Simulation summary

With ωB97X-D3(BJ), we obtain for gaseous Al(NEt2)3⁺ (doublet, cation of: tris(diethylamido)aluminium) a Hirshfeld charge on Al of 0.57 e, a least positive Hirshfeld charge on one diethylamido ligand of -0.05 e, a most positive Hirshfeld charge on one diethylamido ligand of 0.54 e, an integrated spin density on the Al atom (Hirshfeld partitioning) of 0.03, a lowest Hirshfeld spin population on one diethylamido ligand of 0.01 and a highest Hirshfeld spin population on one diethylamido ligand of 0.94.
With scalar-relativistic r2SCAN, we obtain for an isolated system of one neutral vanadium atom and one neutral lead atom (lowest state found, referenced to the free atoms) (remark: not checked against measurements; r2SCAN's free V atom has a configuration that isn't the lowest in CCSD(T); lacks spin-orbit coupling, which matters here) a pair interaction energy at an interatomic distance of 1.6 Å of 16.15 eV, a pair interaction energy at an interatomic distance of 1.8 Å of 6.296 eV, a pair interaction energy at an interatomic distance of 2 Å of 1.666 eV, a pair interaction energy at an interatomic distance of 2.2 Å of -0.290 eV and a pair interaction energy at an interatomic distance of 2.4 Å of -1.244 eV.